Computed values

hexagonal Sn3Ni5Li (10-10) in No. 182 was studied in r²SCAN, where its adsorption energy of the undissociated CO2 molecule with the r²SCAN meta-GGA equals -0.68 eV.

monoclinic Pt8Rh4Li6Ge3Si3 (100) in No. 12 was studied in r²SCAN, where its adsorption energy of the undissociated CO2 molecule with the r²SCAN meta-GGA equals -0.62 eV.

hexagonal SnPd6Si2 (11-21) in No. 174 was studied in r²SCAN, where its adsorption energy of the undissociated CO2 molecule with the r²SCAN meta-GGA equals -0.12 eV.

monoclinic BiIn3Te (10-1) in No. 11 was studied in r²SCAN, where its adsorption energy of the undissociated CO2 molecule with the r²SCAN meta-GGA equals -0.10 eV.

monoclinic In2Tl2PtPd3Ba2 (11-2) in No. 6 was studied in r²SCAN, where its adsorption energy of the undissociated CO2 molecule with the r²SCAN meta-GGA equals -1.11 eV.

Within r²SCAN, monoclinic In4HgTe3 (10-1) in No. 13 is found to have an adsorption energy of the undissociated CO2 molecule with the r²SCAN meta-GGA of -0.13 eV.

The (100) surface of PdCu3N in Pm-3m was studied in r²SCAN, where its adsorption energy of the undissociated CO2 molecule with the r²SCAN meta-GGA equals -0.64 eV.

Within r²SCAN, tetragonal Ni4H3 (112) in No. 139 is found to have an adsorption energy of the undissociated CO2 molecule with the r²SCAN meta-GGA of -0.17 eV.

Within r²SCAN, orthorhombic W3Ir2O12 (010) in No. 35 is found to have an adsorption energy of the undissociated CO2 molecule with the r²SCAN meta-GGA of -0.83 eV.

orthorhombic Ni4Li2GeSi (001) in No. 59 was studied in r²SCAN, where its adsorption energy of the undissociated CO2 molecule with the r²SCAN meta-GGA equals -0.62 eV.

Within r²SCAN, orthorhombic BiSnCo3 (011) in No. 62 is found to have an adsorption energy of the undissociated CO2 molecule with the r²SCAN meta-GGA of -0.09 eV.

Within r²SCAN, cubic Cu3Mg (111) in No. 221 is found to have an adsorption energy of the undissociated CO2 molecule with the r²SCAN meta-GGA of -0.83 eV.

monoclinic Pt6LaSrP2 (112) in No. 10 was studied in r²SCAN, where its adsorption energy of the undissociated CO2 molecule with the r²SCAN meta-GGA equals -0.66 eV.